Calculated properties

r2SCAN run on Nb2AlC MAX phase finished: minimum eigenvalue of the electron-phonon resistivity tensor ρe-ph at 300 K = 11.89 micro-ohm cm
PBEsol run on CoPt (I41/amd) finished: minimum eigenvalue of the electron-phonon resistivity tensor ρe-ph at 300 K = 6.03 micro-ohm cm, mean spin polarization of the phonon-limited electrical conductivity = 68 %, magnitude of the average transport spin polarization (electron–phonon scattering only) = 68 %, maximum current spin polarization in any direction (electron–phonon scattering only) = 74 %
PBEsol run on MnNi2Pt (P4/mmm) finished: minimum eigenvalue of the electron-phonon resistivity tensor ρe-ph at 300 K = 7.32 micro-ohm cm, mean spin polarization of the phonon-limited electrical conductivity = 47 %, magnitude of the average transport spin polarization (electron–phonon scattering only) = 47 %, maximum current spin polarization in any direction (electron–phonon scattering only) = 50 %
r2SCAN run on YCoC2 (Amm2) finished: minimum eigenvalue of the electron-phonon resistivity tensor ρe-ph at 300 K = 48.77 micro-ohm cm, resistivity anisotropy ρ_max/ρ_min = 1.55, phonon contribution to the resistivity at 77 K (Ziman formula, r2SCAN meta-GGA) = 4.60 micro-ohm cm, phonon-limited temperature coefficient of resistivity α (r2SCAN, 300 K) = 0.452 % per K, Drude relaxation time at 300 K (r2SCAN) = 18.6 fs, intraband plasma energy at the r2SCAN level = 2.12 eV
PBEsol run on SiB4As3 (I-42m) finished: minimum eigenvalue of the electron-phonon resistivity tensor ρe-ph at 300 K = 12.47 micro-ohm cm, resistivity anisotropy ρ_max/ρ_min = 1.01, phonon-limited electrical resistivity at 77 K from the Ziman formula = 0.84 micro-ohm cm, temperature coefficient of resistivity (TCR) due to electron-phonon scattering at 300 K = 0.553 % per K, τ_Drude(300 K) = 16.4 fs, plasma frequency (PBEsol) = 4.88 eV
PBEsol run on ScMnRh2 (P4/mmm) finished: minimum eigenvalue of the electron-phonon resistivity tensor ρe-ph at 300 K = 8.21 micro-ohm cm, mean spin polarization of the phonon-limited electrical conductivity = -67 %, magnitude of the average transport spin polarization (electron–phonon scattering only) = 67 %, maximum current spin polarization in any direction (electron–phonon scattering only) = 82 %
r2SCAN run on YGeSi (Cmcm), spin-orbit: if heavy finished: minimum eigenvalue of the electron-phonon resistivity tensor ρe-ph at 300 K = 19.46 micro-ohm cm, resistivity anisotropy ρ_max/ρ_min = 5.11, phonon-limited resistivity at 77 K from the Ziman formula (r2SCAN, including any spin-orbit correction) = 5.11 micro-ohm cm, (1/ρ)(dρ/dT) of the phonon-limited resistivity at 300 K in r2SCAN with any SOC correction = 0.357 % per K, electron transport relaxation time τtr at 300 K (Drude model, r2SCAN, incl. any SOC correction) = 5.9 fs, plasma frequency (r2SCAN, with any SOC correction) = 5.32 eV
PBEsol run on HfCo8 (I4/mmm) finished: minimum eigenvalue of the electron-phonon resistivity tensor ρe-ph at 300 K = 10.44 micro-ohm cm, mean spin polarization of the phonon-limited electrical conductivity = 87 %, magnitude of the average transport spin polarization (electron–phonon scattering only) = 87 %, maximum current spin polarization in any direction (electron–phonon scattering only) = 92 %
r2SCAN run on Sr11O8 (R-3m), spin-orbit: if heavy finished: minimum eigenvalue of the electron-phonon resistivity tensor ρe-ph at 300 K = 50.12 micro-ohm cm, resistivity anisotropy ρ_max/ρ_min = 64.22, phonon-limited resistivity at 77 K from the Ziman formula (r2SCAN, including any spin-orbit correction) = 13.98 micro-ohm cm, (1/ρ)(dρ/dT) of the phonon-limited resistivity at 300 K in r2SCAN with any SOC correction = 0.358 % per K, electron transport relaxation time τtr at 300 K (Drude model, r2SCAN, incl. any SOC correction) = 23.2 fs, plasma frequency (r2SCAN, with any SOC correction) = 1.68 eV
PBEsol run on Co7Pt (P-6m2) finished: minimum eigenvalue of the electron-phonon resistivity tensor ρe-ph at 300 K = 3.78 micro-ohm cm, mean spin polarization of the phonon-limited electrical conductivity = 89 %, magnitude of the average transport spin polarization (electron–phonon scattering only) = 89 %, maximum current spin polarization in any direction (electron–phonon scattering only) = 94 %
PBEsol run on RbAg3Au2 (P6/mmm) finished: minimum eigenvalue of the electron-phonon resistivity tensor ρe-ph at 300 K = 4.55 micro-ohm cm, resistivity anisotropy ρ_max/ρ_min = 2.65, phonon-limited electrical resistivity at 77 K from the Ziman formula = 1.73 micro-ohm cm, temperature coefficient of resistivity (TCR) due to electron-phonon scattering at 300 K = 0.341 % per K, τ_Drude(300 K) = 21.3 fs, plasma frequency (PBEsol) = 5.43 eV
PBEsol run on LiMgTi2TaC2O3 (R3m) finished: minimum eigenvalue of the electron-phonon resistivity tensor ρe-ph at 300 K = 21.89 micro-ohm cm, resistivity anisotropy ρ_max/ρ_min = 396.77, phonon-limited electrical resistivity at 77 K from the Ziman formula = 2.64 micro-ohm cm, temperature coefficient of resistivity (TCR) due to electron-phonon scattering at 300 K = 0.448 % per K, τ_Drude(300 K) = 11.3 fs, plasma frequency (PBEsol) = 3.63 eV
PBEsol run on V2CH (P3m1) finished: minimum eigenvalue of the electron-phonon resistivity tensor ρe-ph at 300 K = 9.97 micro-ohm cm, resistivity anisotropy ρ_max/ρ_min = 1.07, phonon-limited electrical resistivity at 77 K from the Ziman formula = 0.58 micro-ohm cm, temperature coefficient of resistivity (TCR) due to electron-phonon scattering at 300 K = 0.471 % per K, τ_Drude(300 K) = 21.3 fs, plasma frequency (PBEsol) = 4.70 eV
r2SCAN run on Ti6Os5Hg (P4/mmm) finished: minimum eigenvalue of the electron-phonon resistivity tensor ρe-ph at 300 K = 25.42 micro-ohm cm, resistivity anisotropy ρ_max/ρ_min = 8.08, phonon contribution to the resistivity at 77 K (Ziman formula, r2SCAN meta-GGA) = 6.62 micro-ohm cm, phonon-limited temperature coefficient of resistivity α (r2SCAN, 300 K) = 0.358 % per K, Drude relaxation time at 300 K (r2SCAN) = 16.6 fs, intraband plasma energy at the r2SCAN level = 2.87 eV
PBEsol run on Fe3Co4 (I4/mmm) finished: minimum eigenvalue of the electron-phonon resistivity tensor ρe-ph at 300 K = 2.33 micro-ohm cm, mean spin polarization of the phonon-limited electrical conductivity = 96 %, magnitude of the average transport spin polarization (electron–phonon scattering only) = 96 %, maximum current spin polarization in any direction (electron–phonon scattering only) = 98 %
r2SCAN run on Li2Pd3 (P63/mmc), spin-orbit: if heavy finished: minimum eigenvalue of the electron-phonon resistivity tensor ρe-ph at 300 K = 3.66 micro-ohm cm, resistivity anisotropy ρ_max/ρ_min = 8.56, phonon-limited resistivity at 77 K from the Ziman formula (r2SCAN, including any spin-orbit correction) = 0.85 micro-ohm cm, (1/ρ)(dρ/dT) of the phonon-limited resistivity at 300 K in r2SCAN with any SOC correction = 0.363 % per K, electron transport relaxation time τtr at 300 K (Drude model, r2SCAN, incl. any SOC correction) = 25.0 fs, plasma frequency (r2SCAN, with any SOC correction) = 6.14 eV
r2SCAN run on ordered NiIn0.5Ga0.5 (P63/mmc), spin-orbit: if heavy finished: minimum eigenvalue of the electron-phonon resistivity tensor ρe-ph at 300 K = 5.95 micro-ohm cm, resistivity anisotropy ρ_max/ρ_min = 1.83, phonon-limited resistivity at 77 K from the Ziman formula (r2SCAN, including any spin-orbit correction) = 1.09 micro-ohm cm, (1/ρ)(dρ/dT) of the phonon-limited resistivity at 300 K in r2SCAN with any SOC correction = 0.361 % per K, electron transport relaxation time τtr at 300 K (Drude model, r2SCAN, incl. any SOC correction) = 20.7 fs, plasma frequency (r2SCAN, with any SOC correction) = 5.80 eV
r2SCAN run on DyAlB4 (Cmmm) finished: minimum eigenvalue of the electron-phonon resistivity tensor ρe-ph at 300 K = 6.28 micro-ohm cm, resistivity anisotropy ρ_max/ρ_min = 3.20, phonon contribution to the resistivity at 77 K (Ziman formula, r2SCAN meta-GGA) = 0.65 micro-ohm cm, phonon-limited temperature coefficient of resistivity α (r2SCAN, 300 K) = 0.535 % per K, Drude relaxation time at 300 K (r2SCAN) = 23.8 fs, intraband plasma energy at the r2SCAN level = 4.32 eV
r2SCAN run on RbRh2As2 (I4/mmm) finished: minimum eigenvalue of the electron-phonon resistivity tensor ρe-ph at 300 K = 16.84 micro-ohm cm, resistivity anisotropy ρ_max/ρ_min = 9.02, phonon contribution to the resistivity at 77 K (Ziman formula, r2SCAN meta-GGA) = 3.90 micro-ohm cm, phonon-limited temperature coefficient of resistivity α (r2SCAN, 300 K) = 0.360 % per K, Drude relaxation time at 300 K (r2SCAN) = 18.4 fs, intraband plasma energy at the r2SCAN level = 3.33 eV
PBEsol run on KZr11N12 (P-3m1) finished: minimum eigenvalue of the electron-phonon resistivity tensor ρe-ph at 300 K = 21.21 micro-ohm cm, resistivity anisotropy ρ_max/ρ_min = 111.76, phonon-limited electrical resistivity at 77 K from the Ziman formula = 2.66 micro-ohm cm, temperature coefficient of resistivity (TCR) due to electron-phonon scattering at 300 K = 0.437 % per K, τ_Drude(300 K) = 6.2 fs, plasma frequency (PBEsol) = 4.98 eV
PBEsol run on VMnFe6 (P4/mmm) finished: minimum eigenvalue of the electron-phonon resistivity tensor ρe-ph at 300 K = 12.19 micro-ohm cm, mean spin polarization of the phonon-limited electrical conductivity = -5 %, magnitude of the average transport spin polarization (electron–phonon scattering only) = 5 %, maximum current spin polarization in any direction (electron–phonon scattering only) = 20 %
r2SCAN run on Ru2ZnB (P-6m2), spin-orbit: if heavy finished: minimum eigenvalue of the electron-phonon resistivity tensor ρe-ph at 300 K = 12.67 micro-ohm cm, resistivity anisotropy ρ_max/ρ_min = 2.41, phonon-limited resistivity at 77 K from the Ziman formula (r2SCAN, including any spin-orbit correction) = 1.81 micro-ohm cm, (1/ρ)(dρ/dT) of the phonon-limited resistivity at 300 K in r2SCAN with any SOC correction = 0.394 % per K, electron transport relaxation time τtr at 300 K (Drude model, r2SCAN, incl. any SOC correction) = 10.0 fs, plasma frequency (r2SCAN, with any SOC correction) = 5.57 eV
r2SCAN run on ScTiB4 (Pmmm), spin-orbit: if heavy finished: minimum eigenvalue of the electron-phonon resistivity tensor ρe-ph at 300 K = 7.80 micro-ohm cm, resistivity anisotropy ρ_max/ρ_min = 1.33, phonon-limited resistivity at 77 K from the Ziman formula (r2SCAN, including any spin-orbit correction) = 0.24 micro-ohm cm, (1/ρ)(dρ/dT) of the phonon-limited resistivity at 300 K in r2SCAN with any SOC correction = 0.547 % per K, electron transport relaxation time τtr at 300 K (Drude model, r2SCAN, incl. any SOC correction) = 24.2 fs, plasma frequency (r2SCAN, with any SOC correction) = 4.84 eV
PBEsol run on Pa2AlGe5 (P4/mmm) finished: minimum eigenvalue of the electron-phonon resistivity tensor ρe-ph at 300 K = 9.74 micro-ohm cm, resistivity anisotropy ρ_max/ρ_min = 1.18, phonon-limited electrical resistivity at 77 K from the Ziman formula = 1.70 micro-ohm cm, temperature coefficient of resistivity (TCR) due to electron-phonon scattering at 300 K = 0.358 % per K, τ_Drude(300 K) = 12.5 fs, plasma frequency (PBEsol) = 6.17 eV